First-principles data

With HSE06, we obtain for trigonal SrHg$_{2}$P$_{2}$ [P$\bar{3}$m1] a DOS near E$_{F}$ (about ±0.2 eV) of 0.018 states/eV per atom.

Calculations on H4CoO2Br2 [C2/m] with M08-SO yield a largest on-site spin moment of 2.705 Bohr magnetons.

Calculations on tetragonal Co$_{2}$AgCu [P4mm] with LDA yield an E$_{f}$ of 0.2 eV per atom.

Calculations on La2Ni4Sb2CN [C2/m] (-1.5% uniaxial strain along [010]) with PBEsol+DMFT yield a largest long-lived d-shell local moment in the paramagnetic state of 0.109 Bohr magnetons, a largest instantaneous d-shell moment m$_{inst}$ of 1.038 Bohr magnetons and a quasiparticle mass renormalisation of 1.294.